When Y3Rh9In3Si2 [P-62m] is calculated with DFT-r2SCAN, the modulus of rigidity is 62.7 GPa, the Young's modulus of elasticity is 166 GPa, the Poisson's ratio σ is 0.32, the ρ is 9.21 g/cc, the bulk modulus of elasticity is 158 GPa and the elastic anisotropy (universal index) is 0.65.